First-principles data

1. adsorbate-free Ta(110), reaction MoCl4* → MoCl3* + Cl* (further dissociation; following MoCl5 → MoCl4* + Cl*; the grafted Mo is bonded to four Ta of the surface), A = 1.23 nm² per surface cell: r²SCAN+rVV10 (remark: the starting surface has a lower form) TS bond length of the Mo–Cl bond that is cleaved 2.98 Å, lower limit of the transition-state imaginary frequency 55 cm⁻¹